- orthorhombic CO2 [Pnma], pressure: 3 GPa: HSE06+D3 computed lowest direct bandgap 8.689 eV